{"formula": "Mo₂Ta₂W", "sg": "Fmmm", "case": "-1.6% uniaxial deformation along [001]", "xc": "DFT-PBE", "density of states N(E) averaged over approximately E_F ± 0.2 eV [states/eV per atom]": 0.547}
{"formula": "TaReS2Se2", "sg": "P3m1", "xc": "r2SCAN+rVV10", "density of states N(E) averaged over approximately E_F ± 0.2 eV [states/eV per atom]": 0.572, "spin polarization near E_F [%]": 21.35, "largest single-site spin moment (m_max) [Bohr magnetons]": 0.556}
{"formula": "Pd₂PtSi₄Ti", "sg": "Pm", "xc": "DFT-PBE", "density of states N(E) averaged over approximately E_F ± 0.2 eV [states/eV per atom]": 0.549}
{"formula": "CN₂Nb₂Ta", "sg": "Imm2", "case": "+3% isotropic strain within the (001) plane", "xc": "DFT-r2SCAN", "density of states N(E) averaged over approximately E_F ± 0.2 eV [states/eV per atom]": 0.318, "E_strained − E_unstrained [meV atom⁻¹]": 31.91, "average in-plane stress (σ_xx + σ_yy)/2 (tensile > 0) [GPa]": 15.05}
{"formula": "CN₃Ta₂Ti₂", "sg": "Pmm2", "xc": "rSCAN", "density of states N(E) averaged over approximately E_F ± 0.2 eV [states/eV per atom]": 0.386}
{"formula": "AgPd₃", "sg": "I4/mmm", "xc": "DFT-PBE", "density of states N(E) averaged over approximately E_F ± 0.2 eV [states/eV per atom]": 1.271, "average electron speed at the Fermi level [10⁵ m/s]": 2.502}
{"formula": "AlAs₃Ti₂", "sg": "P6̄m2", "xc": "DFT-PBE", "density of states N(E) averaged over approximately E_F ± 0.2 eV [states/eV per atom]": 0.479}
{"formula": "Li5InP", "sg": "P4/mmm", "case": "on the lattice of Pd5InP", "xc": "DFT-PBE", "density of states N(E) averaged over approximately E_F ± 0.2 eV [states/eV per atom]": 0.468}
{"formula": "eta2-AlCu", "case": "-2.4% isotropic strain within the (001) plane", "xc": "rev-vdW-DF2", "density of states N(E) averaged over approximately E_F ± 0.2 eV [states/eV per atom]": 0.196}
{"formula": "HfLu", "sg": "P6̄m2", "xc": "DFT-PBEsol", "density of states N(E) averaged over approximately E_F ± 0.2 eV [states/eV per atom]": 1.181, "average electron speed at the Fermi level [10⁵ m/s]": 3.056}
{"formula": "B2 AuMg", "sg": "Pm3̄m", "xc": "WC", "density of states N(E) averaged over approximately E_F ± 0.2 eV [states/eV per atom]": 0.281, "average electron speed at the Fermi level [10⁵ m/s]": 13.44, "orientationally averaged unscreened plasma frequency [eV]": 8.849, "ρ × λ (directional average) [10⁻¹⁶ Ω m²]": 8.681}
{"formula": "ThNi2P2", "sg": "P4/nmm", "case": "+2.25% biaxial strain in the (100) plane", "xc": "DFT-r2SCAN", "density of states N(E) averaged over approximately E_F ± 0.2 eV [states/eV per atom]": 0.415, "E_strained − E_unstrained [meV atom⁻¹]": 11.12, "average in-plane stress (σ_xx + σ_yy)/2 (tensile > 0) [GPa]": 5.102}
{"formula": "tungsten monophosphide", "sg": "P6̄m2", "case": "-3% isotropic strain within the (0001) plane", "xc": "WC", "density of states N(E) averaged over approximately E_F ± 0.2 eV [states/eV per atom]": 0.344, "average electron speed at the Fermi level [10⁵ m/s]": 7.511, "E_strained − E_unstrained [meV atom⁻¹]": 35.84, "average in-plane stress (σ_xx + σ_yy)/2 (tensile > 0) [GPa]": -13.25}
{"formula": "Ge₂Si₂TaTi", "sg": "F222", "xc": "r2SCAN+rVV10", "density of states N(E) averaged over approximately E_F ± 0.2 eV [states/eV per atom]": 0.274}
{"formula": "AsBrCuMg", "case": "2D form", "xc": "DFT-PBEsol", "density of states N(E) averaged over approximately E_F ± 0.2 eV [states/eV per atom]": 0.231}
{"formula": "CoGe₃Pd₂Ti₃", "sg": "Amm2", "case": "[010]–[001] shear strain: +2.25%", "xc": "DFT-PBEsol", "density of states N(E) averaged over approximately E_F ± 0.2 eV [states/eV per atom]": 0.773}
{"formula": "Ga2AsBr", "sg": "P-6m2", "xc": "DFT (LDA)", "density of states N(E) averaged over approximately E_F ± 0.2 eV [states/eV per atom]": 0.137}
{"formula": "ordered PtIn₁.₅Ga₀.₅", "sg": "P4̄m2", "xc": "DFT-PBE", "density of states N(E) averaged over approximately E_F ± 0.2 eV [states/eV per atom]": 0.410}
{"formula": "NaSn3", "sg": "Pm-3m", "case": "+2.4% uniaxial strain along [001], other dimensions held", "xc": "DFT-r2SCAN", "density of states N(E) averaged over approximately E_F ± 0.2 eV [states/eV per atom]": 0.434, "E_strained − E_unstrained [meV atom⁻¹]": 2.830, "axial stress under uniaxial loading (tensile positive) [GPa]": 1.256}
{"formula": "ordered Zr₀.₅Hf₀.₅C", "sg": "Pmmn", "case": "fixed ZrTiC₂ cell", "xc": "DFT-PBEsol", "density of states N(E) averaged over approximately E_F ± 0.2 eV [states/eV per atom]": 0.137}
{"formula": "CoMnNiPd", "sg": "Pmm2", "xc": "DFT-PBE", "density of states N(E) averaged over approximately E_F ± 0.2 eV [states/eV per atom]": 0.732, "average electron speed at the Fermi level [10⁵ m/s]": 3.024, "spin polarization near E_F [%]": -57.95, "largest single-site spin moment (m_max) [Bohr magnetons]": 3.616}
{"formula": "TiTaO4", "sg": "P-4m2", "xc": "LAK", "density of states N(E) averaged over approximately E_F ± 0.2 eV [states/eV per atom]": 0.339, "spin polarization near E_F [%]": 81.60, "largest single-site spin moment (m_max) [Bohr magnetons]": 0.820}
{"formula": "PbS₂Zn", "sg": "P4/nmm", "case": "under 2 GPa pressure", "xc": "rVV10", "density of states N(E) averaged over approximately E_F ± 0.2 eV [states/eV per atom]": 0.220}
{"formula": "HgPbSTe", "sg": "P4/mmm", "case": "under 1.5 GPa pressure", "xc": "DFT-PBE", "density of states N(E) averaged over approximately E_F ± 0.2 eV [states/eV per atom]": 0.351}
{"formula": "F₆KRbRh", "sg": "F4̄3m", "case": "-1.5% uniaxial deformation along [001]", "xc": "DFT-PBEsol", "density of states N(E) averaged over approximately E_F ± 0.2 eV [states/eV per atom]": 0.798, "spin polarization near E_F [%]": -99.35, "largest single-site spin moment (m_max) [Bohr magnetons]": 0.684}
{"formula": "rock-salt indium mononitride", "case": "+0.75% isotropic strain within the (001) plane", "xc": "RPBE", "remark": "doubtful", "density of states N(E) averaged over approximately E_F ± 0.2 eV [states/eV per atom]": 0.021}
{"formula": "S₅TaV", "sg": "I4mm", "xc": "DFT (LDA)", "density of states N(E) averaged over approximately E_F ± 0.2 eV [states/eV per atom]": 0.582}
{"formula": "HfN₃NbZr", "sg": "Imm2", "case": "+1.6% isotropic strain within the (001) plane", "xc": "PW91", "density of states N(E) averaged over approximately E_F ± 0.2 eV [states/eV per atom]": 0.350}
{"formula": "FePtNi2", "sg": "R-3m", "case": "+0.5% uniaxial strain along [0001]", "xc": "DFT-PBEsol", "density of states N(E) averaged over approximately E_F ± 0.2 eV [states/eV per atom]": 1.043, "average electron speed at the Fermi level [10⁵ m/s]": 3.275, "spin polarization near E_F [%]": -63.17, "largest single-site spin moment (m_max) [Bohr magnetons]": 2.665, "E_strained − E_unstrained [meV atom⁻¹]": 0.264, "axial stress under uniaxial loading (tensile positive) [GPa]": 1.531}
{"formula": "ordered Mg₀.₅Zn₀.₅", "sg": "Pm3̄m", "case": "under 2.5 GPa pressure", "xc": "DFT-r2SCAN", "density of states N(E) averaged over approximately E_F ± 0.2 eV [states/eV per atom]": 0.287, "average electron speed at the Fermi level [10⁵ m/s]": 13.14}
{"formula": "TiVGe4", "sg": "F222", "case": "+3% uniaxial strain along [010], other dimensions held", "xc": "DFT-r2SCAN", "density of states N(E) averaged over approximately E_F ± 0.2 eV [states/eV per atom]": 0.452, "E_strained − E_unstrained [meV atom⁻¹]": 9.470, "axial stress under uniaxial loading (tensile positive) [GPa]": 6.092}
{"formula": "rock-salt hafnium(III) nitride", "sg": "Fm3̄m", "xc": "PBE+SOC", "density of states N(E) averaged over approximately E_F ± 0.2 eV [states/eV per atom]": 0.300, "average electron speed at the Fermi level [10⁵ m/s]": 10.75}